At the DFT (r2SCAN) level, MgIrGe(10-10) (P-62m) (slab thickness = 5.7 Å) shows a WF of 4.19 eV.

According to hybrid DFT (HSE06), MnFeGa(110) (I4mm) (slab thickness = 5.5 Å) has a magnetization M of 2.13 μ_B/atom.

According to hybrid DFT (HSE06), Fe₅Pt₄Pd (P4/mmm) has a magnetization M of 1.80 μ_B/atom.

At the DFT (r2SCAN) level, a neutral Cu interstitial in Mg₂Zn₄S₅Se (Cm) (36-atom supercell) shows a greatest distance moved by any host atom of 0.120 Å.

At the hybrid DFT (HSE06) level, Y₃AgZn₂ (P4/mmm) shows a DOS near EF (about ±0.2 eV) of 0.638 states/eV per atom.

According to PBEsol+SOC, Co substituting for Ge in GeS2 (P42/nmc) (1 in 8) (remark: doubtful: the moment doesn't fit the electron count, so bands are partly filled on this k-mesh) has a net μ_spin per cell of 3.217 μB, a maximum site-projected spin moment of 1.851 μB and a largest magnitude of the atomic orbital moment μL of 0.068 μB.

At the SevenNet-l3i5 (machine-learned potential) level, the (10-10) surface of Zr3IrNi2Zn3 (P-62m) (6.1 Å film) shows a surface formation energy of 1.50 J/m².

According to PBEsol+DMFT, Sr₂FeCoN₄ (Cmc2₁) has a calculated E_gap of 0.00 eV.

According to DFT-PBEsol, Y₃Ru₂Al₉ (Immm) has a DOS near EF (about ±0.4 eV) of 0.407 states/eV per atom.

At the r2SCAN+SOC level, Ta₂W₃Mo₂(10-11) (R-3m) (slab thickness = 11.4 Å) shows a WF of 3.90 eV.

At the hybrid DFT (HSE06) level, Ag₂TlAlS₄ (I-4) (remark: doubtful) shows a hole effective mass (harmonic mean over directions) of 0.751 m₀.

At the hybrid DFT (HSE06) level, TlCuHfS3 (Cmcm) shows a calculated widest gap in the density of states around EF of 1.750 eV and a calculated E_gap (HOMO-LUMO) of 1.750 eV.

According to DFT (r2SCAN), a (10-10) film of Ti₆NiAs₂ (around 12 Å in thickness, indices relative to the ordered structure's axes, outermost Ti exchanged for Nb) has a WF of 4.26 eV.

At the SevenNet-l3i5 (machine-learned potential) level, BaPtTeO₆ (P312) shows a cell volume per atom of 16.0 A^3/atom.

According to DFT (r2SCAN), neutral antisite La on the Ga sublattice (12-fold site) in Mg₂La₃Ga₉ (C2/m) (supercell size: 28 atoms, reference: pure elements) has an E_f of 1.14 eV.

At the revTPSS level, substitutional Ga on the Si site (site 1 of 2) in keatite (SiO₂) (1 of 12 replaced) (remark: doubtful: it includes the strain energy of another functional's geometry) shows a substitution energy E_sub of 5.87 eV.